Simulation summary

Formula, Space group, Theory, Result
C20H12B2Br2, No. 14, HSE06, calculated minimum direct band gap 2.81 eV; calculated energy gap including spin-orbit interaction 2.58 eV
KZn4As2P, No. 123, r²SCAN, K 3p orbital occupancy per atom 6.0; K 3p-band center vs. VBM (occupied states) -14.74 eV; Zn 3d orbital occupancy per atom 10; Zn 3d-band center vs. VBM (occupied states) -7.49 eV; As 4s orbital occupancy per atom 1.8; As 4s-band center vs. VBM (occupied states) -10.59 eV
LaPt2Sb2, No. 11, r²SCAN, elastic tensor component C46 -5.8 GPa
Ru5Ir, P-62m, r²SCAN, mean Bader atomic volume of ruthenium 13.3 Å³; mean Bader atomic volume of iridium 15.3 Å³